formula; case; functional; remark; ⁶⁷Zn quadrupole coupling constant (C_Q) [MHz]; ηQ
a-InGaZnO4 obtained at a quenching rate of 3 K ps⁻¹; "Zn atom (bonded to 4 O; 3.29 Å from the defect) at an O vacancy holding two H (charge +2; as one H on metal and a hydroxyl; the missing O was bonded to 2 In, 1 Ga and 1 Zn; nearest metals Ga at 1.9 Å, Zn at 2.1 Å, In at 2.3 Å, In at 2.5 Å and Zn at 3.3 Å)"; r²SCAN; "such values missed their lab check; a learned potential made the glass"; 18.9; 0.44